{"formula": "gaseous GaCl(NMe2)", "case": "name: chloro(dimethylamido)gallium", "xc": "binary-encounter-Bethe (BEB) theory on G0W0 levels//ωB97X-D3(BJ)", "remark": "not checked against measurements", "total electron-impact ionization cross section at 10 eV [Å²]": 0.315, "total electron-impact ionization cross section at 12 eV [Å²]": 0.918, "total electron-impact ionization cross section at 15 eV [Å²]": 2.64, "total electron-impact ionization cross section at 20 eV [Å²]": 6.03, "total electron-impact ionization cross section at 30 eV [Å²]": 10.7, "total electron-impact ionization cross section at 50 eV [Å²]": 14.3}
{"formula": "gaseous RuMeF", "case": "name: fluoro(methyl)ruthenium", "xc": "binary-encounter-Bethe (BEB) theory on G0W0 levels//ωB97X-D3(BJ)", "remark": "not checked against measurements", "total electron-impact ionization cross section at 10 eV [Å²]": 0.0887, "total electron-impact ionization cross section at 12 eV [Å²]": 0.505, "total electron-impact ionization cross section at 15 eV [Å²]": 1.62, "total electron-impact ionization cross section at 20 eV [Å²]": 3.90, "total electron-impact ionization cross section at 30 eV [Å²]": 6.96, "total electron-impact ionization cross section at 50 eV [Å²]": 9.48}
{"formula": "gaseous IrI3", "case": "name: iridium triiodide", "xc": "binary-encounter-Bethe (BEB) theory on G0W0 levels//ωB97X-D3(BJ)", "remark": "not checked against measurements; a ground state's spin is unsure", "total electron-impact ionization cross section at 10 eV [Å²]": 0.872, "total electron-impact ionization cross section at 12 eV [Å²]": 3.18, "total electron-impact ionization cross section at 15 eV [Å²]": 7.69, "total electron-impact ionization cross section at 20 eV [Å²]": 13.4, "total electron-impact ionization cross section at 30 eV [Å²]": 19.8, "total electron-impact ionization cross section at 50 eV [Å²]": 23.5}
{"formula": "gaseous SiCl3(dmp)", "case": "name: trichloro(3-dimethylaminopropyl)silane", "xc": "binary-encounter-Bethe (BEB) theory on G0W0 levels//ωB97X-D3(BJ)", "remark": "not checked against measurements", "total electron-impact ionization cross section at 10 eV [Å²]": 0.151, "total electron-impact ionization cross section at 12 eV [Å²]": 0.694, "total electron-impact ionization cross section at 15 eV [Å²]": 3.86, "total electron-impact ionization cross section at 20 eV [Å²]": 10.9, "total electron-impact ionization cross section at 30 eV [Å²]": 20.8, "total electron-impact ionization cross section at 50 eV [Å²]": 28.6}
{"formula": "gaseous Mn(SiH3)(CO)5", "case": "name: pentacarbonyl(silyl)manganese", "xc": "binary-encounter-Bethe (BEB) theory on Hartree-Fock orbitals with an ωB97M-V threshold", "remark": "not checked against measurements; its ionization threshold is unsure", "total electron-impact ionization cross section at 10 eV [Å²]": 0.247, "total electron-impact ionization cross section at 12 eV [Å²]": 0.849, "total electron-impact ionization cross section at 15 eV [Å²]": 2.13, "total electron-impact ionization cross section at 20 eV [Å²]": 4.80, "total electron-impact ionization cross section at 30 eV [Å²]": 11.0, "total electron-impact ionization cross section at 50 eV [Å²]": 17.0}
{"formula": "gaseous Co(SiH3)(CO)4", "case": "name: tetracarbonyl(silyl)cobalt", "xc": "binary-encounter-Bethe (BEB) theory on G0W0 levels//ωB97X-D3(BJ)", "remark": "not checked against measurements", "total electron-impact ionization cross section at 10 eV [Å²]": 0.155, "total electron-impact ionization cross section at 12 eV [Å²]": 0.717, "total electron-impact ionization cross section at 15 eV [Å²]": 1.89, "total electron-impact ionization cross section at 20 eV [Å²]": 5.09, "total electron-impact ionization cross section at 30 eV [Å²]": 11.1, "total electron-impact ionization cross section at 50 eV [Å²]": 16.7}